First-principles data

With transition-state theory on PBEsol, we obtain for a single Ru adatom at an A step (with a square microfacet), with Sb in every third site of its edge, of Ru(0001) (remark: the same calculation in r2SCAN+rVV10 missed its lab check on barriers; the adatom is metastable, as it's lower once it enters or rearranges the surface; functionals disagree on its spin; the added element's arrangement is assumed) a step-edge diffusion hop rate per path along the lower side of the step at 25 °C of 5.3e-16 s⁻¹, a step-edge diffusion hop rate per path along the lower side of the step at 100 °C of 2.4e-10 s⁻¹, a step-edge diffusion hop rate per path along the lower side of the step at 250 °C of 0.00065 s⁻¹ and a step-edge diffusion hop rate per path along the lower side of the step at 400 °C of 2.4 s⁻¹.
With CCSD(T)//ωB97X-D3(BJ), we obtain for the gas-phase dissociation SiEtCl → SiCl + C2H5 (remark: not checked against measurements) a BDE(0 K) of 2.96 eV.
Calculations on an O atom (bonded to 4 In; 3.26 Å from the defect) at interstitial H (charge -1; as a hydroxyl; nearest metals In at 2.4 Å, In at 2.6 Å, In at 2.7 Å, In at 2.8 Å and Ga at 3.1 Å) in amorphous InGaO_x (In/Ga = 2/1) with r2SCAN (remark: such values missed their lab check; a learned potential made the glass; metals trap two of the electrons, and in HSE06 such forms are almost never as stable as charge +1; the sign means little, as η is near 1) yield a ¹⁷O QCC (C_Q) of 1.76 MHz and a quadrupolar asymmetry parameter ηQ of 0.94.
With PBE0-D3(BJ)/SMD//B3LYP-D4, we obtain for the aqueous cleavage of the Si-O bond of SiF3-OB(OH)3⁻ (a cluster model of borosilicate glass) by HF with H3O⁺ (with 3 extra water molecules treated explicitly, 1 mol L⁻¹ preassembled etchant, via an associative pathway) (remark: this method missed its lab check) a ΔG(TS4) vs. separated reactants (H transfer, 25 °C) of -28.5 kJ mol⁻¹, a ΔG for forming the fourth intermediate, an adduct, from the isolated reactants at 25 °C of -28.4 kJ mol⁻¹, a Gibbs free energy at 25 °C of the fifth transition structure (breaking Si–O bond) referenced to the infinitely separated reactants of -15.3 kJ mol⁻¹ and a ΔGPC relative to isolated reactants (T = 25 °C) of -35.5 kJ mol⁻¹.
With r2SCAN+rVV10, we obtain for the ligand transfer F* + TiCl4 → Cl* + TiFCl3, which hands Cl to a top Al atom (originally bonded to 5 F) on α-AlF3(11-20) surface (A = 1.39 nm² per surface cell) a Bader charge of the reacting Al at the TS of 2.63 e, a Bader charge of the reacting F at the TS of -0.81 e, a Bader charge of the reacting Ti at the TS of 2.17 e and a Bader charge of the reacting Cl at the TS of -0.73 e.
With ωB97M-V//ωB97X-D3(BJ), we obtain for gaseous Zn(NiPr2) (name: (diisopropylamido)zinc) (remark: not checked against measurements) a vertical ionization potential of 7.22 eV, a vertical electron affinity (VEA) of 1.05 eV, an EA (adiabatic) of 1.32 eV and an anion vertical electron detachment energy (VEDE) of 1.69 eV.
With ωB97M-V/C-PCM//B3LYP-D4, we obtain for B–N bond cleavage in B(OH)2-NHSiH3 (a cluster model of SiBN) by F⁻ in aqueous solution (explicit solvation by 3 further H2O, 1 mol dm⁻³ etchant, by an associative mechanism) (remark: this method missed its lab check) a ΔG_TS4 relative to the sum of the isolated reactants (B-N scission, T = 25 °C) of 69.9 kJ mol⁻¹ and a ΔGPC relative to isolated reactants (T = 25 °C) of 6.1 kJ mol⁻¹.
Calculations on F⁺ fragment ion production via e⁻ + PdF2 → PdF + F⁺ + 2e⁻ in the gas phase with ωB97M-V//ωB97X-D3(BJ) (remark: not checked against measurements; a ground state's spin is unsure) yield a thermochemical threshold Eth(0 K) of 20.37 eV.